DFT results

rhombohedral Nb$_7$Rh in #166, neutral vacancy on the niobium sublattice (V$_\text{Nb}$) (site 3 of 3), 32-atom cell, Rh-rich
functional: TM
remark: doubtful: it includes the strain energy of another functional's geometry
formation energy: 3.6 eV

La3Cu in Imm2, neutral La-on-Cu antisite, 36-atom cell, La-rich
functional: DFT (PBEsol)
formation energy: 0.6 eV

Ti5GaSi2 in I4/mcm, neutral Ti vacancy (14-fold site), 32-atom cell, from the pure elements
functional: DFT (PBEsol)
formation energy: 3.2 eV

trigonal NbSi$_2$ (niobium disilicide) in #151, neutral niobium-on-silicon antisite defect (Nb$_\text{Si}$), 27-atom cell, Si-rich
functional: DFT (PBEsol)
formation energy: 4.3 eV

Hf10Ga6C in P-31m, neutral Hf-on-Ga antisite, 34-atom cell, from the pure elements
functional: hybrid DFT (HSE06)
remark: doubtful: it includes the strain energy of another functional's geometry
formation energy: 3.0 eV

tetragonal CuHfZr$_2$ in #123, neutral copper-on-zirconium antisite defect (Cu$_\text{Zr}$), 32-atom cell, from the pure elements
functional: SevenNet-l3i5 (machine-learned potential)
formation energy: 1.2 eV

tetragonal AuBa$_2$Ga$_4$Pt$_3$ in #115, neutral vacancy on the platinum sublattice (V$_\text{Pt}$) (4-fold site), 30-atom cell, from the pure elements
functional: MACE-MPA-0 (machine-learned potential)
formation energy: 1.2 eV

cubic CoGa$_3$Sc in #221, neutral vacancy on the gallium sublattice (V$_\text{Ga}$) (14-fold site), 30-atom cell, from the pure elements
functional: hybrid DFT (HSE06)
remark: doubtful: it includes the strain energy of another functional's geometry
formation energy: 1.0 eV

monoclinic ordered MgBr$_{0.5}$I$_{1.5}$ in #6, neutral vacancy on the iodine sublattice (V$_\text{I}$) (site 1 of 3), 24-atom cell, from the pure elements
functional: SCAN+rVV10
remark: doubtful: it includes the strain energy of another functional's geometry
formation energy: 3.7 eV

rhombohedral MgO$_7$Zn$_6$ in #160, neutral vacancy on the zinc sublattice (V$_\text{Zn}$) (site 5 of 6), 42-atom cell, from the pure elements
functional: PBEsol+D3
remark: doubtful: it includes the strain energy of another functional's geometry
formation energy: 6.4 eV

tetragonal AgAu$_4$Sn$_3$Sr$_2$ in #115, neutral strontium-on-tin antisite defect (Sr$_\text{Sn}$) (5-fold site), 30-atom cell, from the pure elements
functional: DFT (r2SCAN)
formation energy: 0.4 eV

monoclinic Al$_2$GaP$_2$Sb in #8, neutral gallium interstitial (Ga$_\text{i}$), 54-atom cell, from the pure elements
functional: DFT (r2SCAN)
remark: doubtful
formation energy: 3.0 eV

CaTi2IrO8 in Cmmm, neutral O interstitial, 24-atom cell, from the pure elements
functional: hybrid DFT (HSE06)
remark: doubtful: it includes the strain energy of another functional's geometry
formation energy: 1.8 eV

rhombohedral As$_2$Au$_3$K$_3$ in #166, neutral vacancy on the potassium sublattice (V$_\text{K}$) (18-fold site), 32-atom cell, from the pure elements
functional: SevenNet-l3i5 (machine-learned potential)
formation energy: 0.9 eV

Pt6ZnSb in P4/mmm, neutral C interstitial, 32-atom cell, from the pure elements
functional: DFT (r2SCAN)
formation energy: 2.5 eV

tetragonal AgPd$_5$Zn$_4$ in #123, neutral zinc-on-palladium antisite defect (Zn$_\text{Pd}$) (13-fold site), 40-atom cell, from the pure elements
functional: r²SCAN+SOC
remark: doubtful: it includes the strain energy of another functional's geometry
formation energy: 0.6 eV

tetragonal GeS$_5$Sr$_4$ in #79, neutral vacancy on the sulfur sublattice (V$_\text{S}$) (5-fold site), 40-atom cell, from the pure elements
functional: DFT (PBEsol)
formation energy: 3.6 eV

monoclinic AgBO$_2$ (silver metaborate) in #12, neutral silver interstitial (Ag$_\text{i}$), 32-atom cell, from the pure elements
functional: r²SCAN+D4
formation energy: 2.2 eV

ScRhCoIn in F-43m, neutral Co vacancy, 32-atom cell, from the pure elements
functional: DFT (r2SCAN)
formation energy: 0.2 eV

monoclinic Co$_4$Fe$_6$NiPd in #10, neutral nitrogen at an interstitial site (N$_\text{i}$), 24-atom cell, from the pure elements
functional: DFT (PBEsol)
formation energy: -0.3 eV

Hf4C2SiGe in P-6m2, neutral Si vacancy, 32-atom cell, from the pure elements
functional: DFT (r2SCAN)
remark: doubtful
formation energy: 2.0 eV

tetragonal MgTe (magnesium telluride) in #136, neutral copper at an interstitial site (Cu$_\text{i}$), 32-atom cell, Mg-rich
functional: r²SCAN+SOC
remark: doubtful: it includes the strain energy of another functional's geometry
formation energy: 2.5 eV

hexagonal Cd$_3$S$_2$Se in #186, neutral vacancy on the selenium sublattice (V$_\text{Se}$), 36-atom cell, from the pure elements
functional: DFT (PBEsol)
formation energy: 2.5 eV

cubic PdS$_8$Ti$_4$ in #216, neutral vacancy on the palladium sublattice (V$_\text{Pd}$), 52-atom cell, from the pure elements
functional: PET-MAD-S 1.6 (machine-learned potential)
formation energy: 0.1 eV